We ran r²SCAN+rVV10 on the (001) surface of Cd7S6Cl2 (P-4m2) and found that its VBM depth below vacuum (semi-local functional) is 7.22 eV and its E<sub>vac</sub> − E<sub>CBM</sub> (semilocal DFT) is 5.48 eV.

When the (0001) surface of Mg4Cu3Si2 (P312) is calculated with DFT-r2SCAN, the surface formation energy is 0.66 J/m2.

We ran r²SCAN+rVV10 on the strontium bismuth oxide Sr<sub>4</sub>Bi<sub>2</sub>O (I4mm, tetragonal) and found that its E<sub>form</sub> is -1.74 eV atom⁻¹.

We ran r²SCAN+rVV10 on the cadmium zinc telluride CdZnTe<sub>2</sub> (R3m, rhombohedral) and found that its K<sub>0</sub> is 46 GPa.

We ran r²SCAN+rVV10 on SrPdCu intermetallic (Imma, orthorhombic) and found that its E<sub>form</sub> is -0.35 eV atom⁻¹.

We ran DFT (LDA) on the yttrium hafnium nitride Y<sub>4</sub>Hf<sub>5</sub>N<sub>10</sub> (P2/m, monoclinic) and found that its E<sub>form</sub> is -2.04 eV atom⁻¹.

We ran DFT-r2SCAN on the silver copper vanadium oxide Ag<sub>9</sub>Cu<sub>3</sub>V<sub>4</sub>O<sub>16</sub> (P1, triclinic) and found that its mass per unit volume is 6.15 g/cm3, its formation energy with respect to competing phases is 30 meV/atom and its cohesive energy of the solid is 4.48 eV atom⁻¹.

When the (110) surface of Zr2Si3 (Pmmn) is calculated with DFT-PBEsol, the surface formation energy is 1.80 J/m2.

When Ca<sub>4</sub>Li<sub>4</sub>Sb<sub>3</sub>As (Pmn2<sub>1</sub>, orthorhombic) is calculated with DFT-HSE06, the computed direct band gap is 1.33 eV and the computed electronic band gap E<sub>g</sub> with SOC included is 1.19 eV.

When Zn<sub>3</sub>Ge<sub>5</sub>Re<sub>4</sub>O<sub>6</sub>N<sub>10</sub> (Cm, monoclinic) is calculated with DD-r²SCANH with spin-orbit coupling, the DD-r²SCANH E<sub>g</sub>(min. direct) − E<sub>g</sub>(fundamental) is 0.12 eV.

When CrAl<sub>2</sub>Bi<sub>8</sub>Si<sub>9</sub>O<sub>36</sub> (Pm, monoclinic) is calculated with DFT-r2SCAN, the shear modulus is 41 GPa and the Young's modulus (Y) is 99 GPa.

We ran DFT-r2SCAN on the (131) face of Ti<sub>3</sub>Mo<sub>2</sub>Tc<sub>2</sub> intermetallic (Cmcm, orthorhombic) and found that its work function φ is 4.24 eV.

We ran RPBE on the (001) face of Pt<sub>10</sub>Au<sub>3</sub>Zn<sub>9</sub> intermetallic (C2/m, monoclinic) and found that its RPBE ΔE<sub>ads</sub>(*H) is -0.20 eV, its RPBE ΔE<sub>ads</sub>(*S) is -0.38 eV and its RPBE adsorption energy difference E<sub>ads</sub>(H) − E<sub>ads</sub>(S) is 0.19 eV.

We ran DFT-r2SCAN on CuTaZrGeSi<sub>2</sub>Se (P4/nmm, tetragonal) and found that its E<sub>form</sub> is -0.66 eV atom⁻¹.

When the vanadium sulfide V<sub>13</sub>S<sub>25</sub> (P-3, trigonal) is calculated with DFT-r2SCAN (remark: the magnetic order is undecided), the magnetic moment is 0.39 μB/atom.

When Ti4SeS (P4mm) is calculated with r²SCAN+rVV10, the E<sub>form</sub> is -0.96 eV atom⁻¹.

When the hafnium ruthenium oxide Hf<sub>31</sub>RuO<sub>64</sub> (Cm, monoclinic) is calculated with DFT-r2SCAN, the mass per unit volume is 10.38 g/cm3, the formation energy with respect to competing phases is 58 meV/atom and the cohesive energy of the solid is 7.68 eV atom⁻¹.

We ran DFT-r2SCAN on the (13-1) face of sodium copper hafnium oxide NaCu<sub>3</sub>Hf<sub>2</sub>O<sub>6</sub> (C2/m, monoclinic) and found that its surface formation energy is 0.88 J/m2.

When the (110) face of barium platinum selenide BaPtSe<sub>2</sub> (Cmcm, orthorhombic) is calculated with r²SCAN+rVV10, the surface formation energy is 0.46 J/m2.

We ran r²SCAN+rVV10 on Rb2Ag17 (Fmmm) and found that its mass per unit volume is 7.11 g/cm3, its formation energy with respect to competing phases is 43 meV/atom, its cohesive energy of the solid is 2.88 eV atom⁻¹ and its N(E<sub>F</sub>) is 0.28 per eV per atom.

We ran DFT-HSE06 on MoZr<sub>3</sub>Si<sub>4</sub>O<sub>16</sub> (Pmm2, orthorhombic) and found that its computed electronic band gap E<sub>g</sub> with SOC included is 2.40 eV.

When Cs4Nb20S41 (P3m1) is calculated with r²SCAN+rVV10, the E<sub>form</sub> is -1.32 eV atom⁻¹.

When the (130) face of scandium nickel silicide Sc<sub>2</sub>NiSi<sub>6</sub> (Cmmm, orthorhombic) (non-spin-polarized) is calculated with DFT-r2SCAN, the surface formation energy is 1.41 J/m2.

We ran DFT-r2SCAN on TaNbC (P-3m1) and found that its K<sub>0</sub> is 253 GPa.

When the cadmium arsenide CdAs<sub>2</sub> (I4<sub>1</sub>22, tetragonal) is calculated with HSEsol, the computed band-gap energy is 0.93 eV. In the lab, it shows a band gap of 1.0 eV (approximate value, crystalline).

When the (131) face of potassium gadolinium scandium oxide K<sub>3</sub>GdSc<sub>2</sub>O<sub>6</sub> (C2/m, monoclinic) is calculated with DFT-r2SCAN, the surface formation energy is 0.60 J/m2.

When the (100) surface of Ga9Ge2BiAs6 (C2) is calculated with DFT-r2SCAN, the r²SCAN adsorption energy E<sub>ads</sub> of molecularly adsorbed H<sub>2</sub>O is -0.83 eV.

We ran a learned potential (on structures that it relaxed and DFT didn't) on AgCdF3 (Pnma) (ion: F, by: vacancy, directions: 3) and found that its activation energy for fluorine migration in all three dimensions by the vacancy mechanism, from a machine-learned interatomic potential is 0.38 eV.

We ran DFT-r2SCAN on Zr<sub>2</sub>AlSiSe<sub>2</sub> (P-4m2, tetragonal) and found that its magnetic moment is 0.00 μB/atom.

When RbNb4O10 (C2/m) is calculated with DFT-r2SCAN, the mass per unit volume is 4.02 g/cm3, the formation energy with respect to competing phases is 44 meV/atom, the cohesive energy of the solid is 6.45 eV atom⁻¹ and the N(E<sub>F</sub>) is 0.16 per eV per atom.

When Cu<sub>2</sub>PoO<sub>4</sub> (I4<sub>1</sub>/a, tetragonal) is calculated with DFT-r2SCAN, the volume is 11.3 Å3/atom.

When the manganese titanium nitride Mn<sub>3</sub>TiN<sub>4</sub> (Pm-3m, cubic) is calculated with DFT-r2SCAN, the mass per unit volume is 6.01 g/cm3, the formation energy with respect to competing phases is 4 meV/atom, the cohesive energy of the solid is 5.11 eV atom⁻¹ and the N(E<sub>F</sub>) is 0.33 per eV per atom.